| Crystal | Space group | System | experiment | Functional | Remark | Electron affinity [eV] |
|---|---|---|---|---|---|---|
| SiO2 (010) | Pna21 | slab thickness = 7.1 Å | SiO2 (amorphous): electron affinity = 0.9 eV (300 K, approximate) | HSE06@PBE | - | 3.86 |
| K2NiF4-type Rb2CdCl4 (100) | - | slab thickness = 7.8 Å | - | DFT-PBE | - | 2.84 |
| Cd2Hg3ZnTe6 | Cm | (010) surface, 6.7 Å film | - | WC | - | 3.41 |
| ordered BiBr1.5I1.5 | Cm | atomically thin sheet, 2-layer | - | DFT-PBE | doubtful | 3.93 |
| SnO2 (0001) | P3221 | slab thickness = 10.4 Å | SnO2 (phase not stated): electron affinity = 4.3 eV (conduction band minimum relative to vacuum) | DFT-r2SCAN | - | 5.37 |
| MoTeSe | - | atomically thin sheet | - | HSE06@PBE | - | 3.55 |
| GaAl4P5 | Imm2 | (100) surface, 7.8 Å film | - | DFT-PBE | - | 4.25 |
| Sn3GeO4 | - | sheet | - | DFT-r2SCAN | doubtful: it relaxed to a cell whose proportions differ from the given one's by over 8% | 2.92 |
| TlGeF3 | - | Zn incorporated on the Tl sublattice in a sheet, 1 of 4 replaced | - | DFT-PBEsol | doubtful | 4.00 |
| 1T-SnSSe | - | atomically thin sheet, 3-layer | - | HSE06@PBE | doubtful | 4.85 |
| ordered In0.75Ga0.25N (010) | Cm | slab thickness = 8.6 Å | - | WC | - | 4.87 |
| NaBiS2 (11-20) | R-3m | slab thickness = 8.1 Å | - | DFT-r2SCAN | - | 2.76 |
| rock-salt KCl (001) | - | slab thickness = 12.5 Å | KCl (Fm-3m): electron affinity = 0.38 eV (single crystal, additively coloured crystal with K colloids, 300-450 C, assuming metal work function 2.2 eV, electronic conductivity temperature dependence) | DFT-PBEsol | - | 1.21 |
| InAlO3 (100) | C2/m | slab thickness = 12.8 Å | - | DFT-r2SCAN | - | 3.96 |
| BaCa2Sb2 (11-20) | P-3m1 | slab thickness = 10.2 Å | - | DFT (LDA) | - | 2.84 |
| monoclinic ZrO2 (001) | P21/c | slab thickness = 5.2 Å | ZrO2 (phase not stated): electron affinity = 2.07 eV | RPBE | - | 2.68 |
| In2GaP2As (010) | Imm2 | slab thickness = 6.2 Å | - | DFT-PBE | - | 4.61 |
| In3Ga2PAs4 | Imm2 | (100) surface, 8.4 Å film | - | DFT-PBE | - | 4.04 |
| NaLaO2 (001) | I41/amd | slab thickness = 8.5 Å | - | DFT-PBE | doubtful: the cell isn't fully relaxed | 1.12 |
| In2AlN3 | - | slab model of the (100) surface, roughly 10 angstroms thick, using the ordered phase's crystallographic axes, outermost indium atoms replaced by antimony | - | revTPSS | - | 3.20 |
| SiCO4 (110) | C2221 | slab thickness = 13.3 Å | - | PBE0@PBE | - | 4.48 |
| BiSb3Se2Te4 | - | atomically thin sheet | - | revPBE | - | 4.37 |
| Pb6S5Se | P-3m1 | (10-10) surface, 10.9 Å film | - | DFT-PBEsol | - | 4.10 |
| K2RbCl3 (110) | I4/mmm | slab thickness = 6.3 Å | - | DFT-PBEsol | - | 1.24 |
| Rb3Bi | - | slab model of the (0001) surface, around 12 angstroms thick, outermost rubidium swapped out for cesium | - | WC | - | 1.78 |
| La2YLuO6 (11-20) | P3m1 | slab thickness = 7.6 Å | - | DFT-PBE | - | 1.41 |
| θ-Al2O3 (100) | - | slab thickness = 5.8 Å | Al2O3 (phase not stated): electron affinity = 1 eV | DFT-PBEsol | - | 2.82 |
| antifluorite Mg2Ge (111) | - | slab thickness = 7.3 Å | - | HSE06+D3(BJ) | - | 2.45 |
| GaAlO3 (11-20) | R-3 | slab thickness = 9.9 Å | - | PBE0@PBE | - | 4.14 |
| PbSnO2 | P4mm | atomically thin sheet, 3-layer | - | DFT-HSE06 | doubtful | 5.70 |
| beta-Si3N4 (0001) | - | slab thickness = 7.3 Å | Si3N4 (amorphous): electron affinity = 2.1 eV | rev-vdW-DF2 | - | 4.11 |
| GaAlS3 (010) | Cc | slab thickness = 12.8 Å | - | HSE06@PBE | - | 3.95 |